Simulation summary

HfZrO4 (hafnium zirconate) [Pc], Ga–Ti defect pair (Ga_Hf–Ti_Hf), polar orthorhombic phase, Hf and Zr in alternate (001) planes, charge -1, atom: Ti with 7 O at 1.80 to 2.46 Å, part of the defect by r²SCAN ΔSCF (remark: such values missed their lab check, which had only other elements) → Ti 2p core-level binding energy shift relative to substitutional Ti on the Hf site in charge state 0 -0.37 eV, initial-state contribution to the Ti 2p core-level shift relative to substitutional Ti on the Hf site in charge state 0 -0.48 eV, core-hole screening contribution to the Ti 2p binding-energy shift with respect to substitutional Ti_Hf with charge 0 0.11 eV
monoclinic zirconium(IV) oxide, Sr–Ti defect pair (Sr_Zr–Ti_Zr), charge -2, atom: Ti with 6 O at 1.78 to 2.19 Å, part of the defect by r²SCAN ΔSCF (remark: such values missed their lab check, which had only other elements) → Ti 2p core-level binding energy shift relative to substitutional Ti on the Zr site in charge state 0 -0.57 eV, initial-state contribution to the Ti 2p core-level shift relative to substitutional Ti on the Zr site in charge state 0 -0.83 eV, core-hole screening contribution to the Ti 2p binding-energy shift with respect to substitutional Ti_Zr with charge 0 0.26 eV
stack of HfO2 (monoclinic, (010) orientation) between TiN(001) electrodes with its oxygen content raised by 3.7 atoms/nm², Ti atom (bonded to 2 N at 1.86 Å and 2 O at 1.87 Å; 1.8 Å from the defect's centre; 0.9 Å outside the electrode's outer plane) at a Ti vacancy (in the electrode's outer plane) in a stack by LAK ΔSCF on r²SCAN geometries (remark: atoms' shifts narrowly missed their lab check; one small model of the interface; includes a wider rearrangement of the stack; atoms move off their sites) → defect-induced shift in the Ti 2p binding energy of the same atom 0.24 eV
β-trisilicon tetranitride, Ti–vacancy defect pair (Ti_Si–V_N), charge +3, on the N site with 3 Si at 1.73 Å, atom: Ti with 4 N at 1.85 to 2.27 Å, part of the defect by PBEsol ΔSCF on r²SCAN geometries (remark: such values missed their lab check, which had only other elements; less sure, as charge may have moved towards the hole) → Ti 2p core-level binding energy shift relative to substitutional Ti on the Si site in charge state 0 1.75 eV
HfSiO4 (hafnium(IV) silicate) [I41/amd], N–Ti defect pair (N_O–Ti_Hf), charge +1, atom: Ti with 7 O at 1.93 to 2.47 Å and 1 N at 2.16 Å, part of the defect by HSE06 ΔSCF on r²SCAN geometries (remark: such values missed their lab check, which had only other elements) → Ti 2p core-level binding energy shift relative to substitutional Ti on the Hf site in charge state 0 -0.31 eV
TiN(111)–orthorhombic Hf0.5Zr0.5O2–TiN(111) sandwich structure with its oxygen content raised by 5.6 atoms/nm², Ti atom (bonded to 3 N at 1.98 to 2.11 Å, 2 O at 2.15 to 2.17 Å and 1 Cl at 2.35 Å; bonded to the added Cl; in the electrode's outer plane that the polarization points towards) at Cl on O's site (1.5 Å into the orthorhombic Hf0.5Zr0.5O2 from the electrode's outer plane that the polarization points towards) in a stack by r²SCAN ΔSCF (remark: atoms' shifts narrowly missed their lab check; one small model of the interface; the oxide has a head-to-head domain wall) → defect-induced shift in the Ti 2p binding energy of the same atom -0.36 eV